Simulation summary

DFT-r2SCAN run on CsKCa6Ge2As2 (space group P2/m) finished: G = 15 GPa, modulus of elasticity = 36 GPa
DFT-r2SCAN run on RbSc4S6 (space group C2/m) finished: G = 34 GPa, modulus of elasticity = 85 GPa
DFT-PBEsol run on SrHfZrOs3PtAl2 (space group Pmmn) finished: G = 58 GPa, modulus of elasticity = 147 GPa
DFT-r2SCAN run on ZrTa2C3 (space group C2/m) finished: G = 217 GPa, modulus of elasticity = 526 GPa
DFT-r2SCAN run on CaIrO3 (space group R-3) finished: G = 45 GPa, modulus of elasticity = 124 GPa
DFT-r2SCAN run on Tc3NiPd2 (space group Pmmn) finished: G = 103 GPa, modulus of elasticity = 273 GPa
r2SCAN+U run on GdCuMg2Mo6O16 (space group P3m1) finished: G = 75 GPa, modulus of elasticity = 197 GPa
DFT-r2SCAN run on Pd2Cu12AgAu9 (space group P4mm) finished: G = 35 GPa, modulus of elasticity = 97 GPa
DFT-r2SCAN run on LaBC7 (space group Cmcm) finished: G = 90 GPa, modulus of elasticity = 228 GPa
r2SCAN+rVV10 run on RbNaAgSbSe4 (space group I-4) finished: G = 10 GPa, modulus of elasticity = 27 GPa
DFT-PBEsol run on Zr2Al5Ge (space group Cmmm) finished: G = 91 GPa, modulus of elasticity = 214 GPa
DFT-r2SCAN run on Zr4Co7Sn4 (space group I-42m) finished: G = 79 GPa, modulus of elasticity = 201 GPa